tetragonal Ga2InSb3(100) surface (#119), 8.9 Å thick film
functional: PBEsol+D3(BJ)
remark: doubtful: it includes the strain energy of another functional's geometry
surface energy: 0.75 J m⁻²

AgPS3 (C2/m), (010) surface, 10.1 Å film
functional: RPBE
remark: doubtful: it includes the strain energy of another functional's geometry
surface energy: 0.07 J m⁻²

LaFe2Si2 (I4/mmm), (100) surface, 4.1 Å film
functional: SevenNet-0 (machine-learned potential)
surface energy: 1.41 J m⁻²

tetragonal Zn2CdS2Se(100) surface (#119), 9.9 Å thick film
functional: DFT-LDA
remark: doubtful: it includes the strain energy of another functional's geometry
surface energy: 0.56 J m⁻²

rhombohedral iron palladium(11-20) surface (#166), 8.0 Å thick film
functional: PET-OMat-S (machine-learned potential)
surface energy: 1.74 J m⁻²

fcc gold(111) surface, 14.1 Å thick film
functional: r²SCAN
remark: doubtful: it includes the strain energy of another functional's geometry
surface energy: 0.81 J m⁻²
experimental value: Au (Fm-3m): mean surface energy 1.4 J/m² (solid-vapor)

tetragonal yttrium nickel borocarbide(100) surface (#139), 7.0 Å thick film
functional: RPBE
remark: doubtful: it includes the strain energy of another functional's geometry
surface energy: 1.95 J m⁻²

MnP (Pnma), (100) surface, 5.1 Å film
functional: GGA-PBEsol
surface energy: 2.84 J m⁻²

orthorhombic Ni2CoSi6(100) surface (#71), 7.6 Å thick film
functional: r2SCAN+rVV10
surface energy: 1.80 J m⁻²

tetragonal aluminum tantalate(110) surface (#109), 6.9 Å thick film
functional: LAK
remark: doubtful: it includes the strain energy of another functional's geometry
surface energy: 1.35 J m⁻²

cubic GaPt(001) surface (#198), 5.0 Å thick film
functional: vdW-DF
remark: doubtful: it includes the strain energy of another functional's geometry
surface energy: 0.90 J m⁻²

SnGeTe2 (C2/m), (11-20) surface, 6.5 Å film
functional: PET-OMAD-S (machine-learned potential)
remark: doubtful: the cells may differ in a second way, such as a distortion that only some of them made, so their differences needn't come from the stated change
surface energy: 0.51 J m⁻²

monoclinic ordered NiGe0.5Si0.5(010) surface (#11), 6.7 Å thick film
functional: DFT-LDA
remark: doubtful: it includes the strain energy of another functional's geometry
surface energy: 2.06 J m⁻²

rhombohedral ordered Ga0.4Al0.6As0.8Sb0.2(11-20) surface (#160), 8.2 Å thick film
functional: PET-OMAD-S (machine-learned potential)
surface energy: 0.64 J m⁻²

AuCuSn2 (P-6m2), (11-20) surface, 6.3 Å film
functional: r²SCAN
remark: doubtful: it includes the strain energy of another functional's geometry
surface energy: 0.82 J m⁻²

tetragonal TaTiO4(110) surface (#109), 7.1 Å thick film
functional: r²SCAN
remark: doubtful: it includes the strain energy of another functional's geometry
surface energy: 1.15 J m⁻²